Simulation summary

tetragonal (P42/nmc) HfO2 with Mg on 3.12% of the cation sites and compensating vacancies on 1.56% of the O sites, clamped to the polar phase's (111) plane at +3% biaxial strain, in its own lowest orientation, one quasi-random Hf31MgO63 cell by r2SCAN+rVV10 (remark: the tetragonal cell is distorted, and is tetragonal only on average) => ECN(Mg) 4.9, mean bond length at Mg sites 2.079 angstrom, ECN(Hf) 6.3, mean bond length at Hf sites 2.121 angstrom, ECN(O) 3.2, mean bond length at O sites 2.122 angstrom
polar o-Hf$_{0.5}$Zr$_{0.5}$O$_{2}$ with 3.12% of the cations replaced by Mg and 1.56% of the O sites left vacant as compensation, coherent with the (111) plane of the polar phase at +1% biaxial strain, in its own most stable orientation, one SQS supercell (Zr$_{16}$Hf$_{15}$MgO$_{63}$) by r2SCAN+rVV10 => ECN(Mg) 5.4, mean bond length at Mg sites 2.113 angstrom, ECN(Hf) 6.7, mean bond length at Hf sites 2.134 angstrom, ECN(Zr) 6.6, mean bond length at Zr sites 2.148 angstrom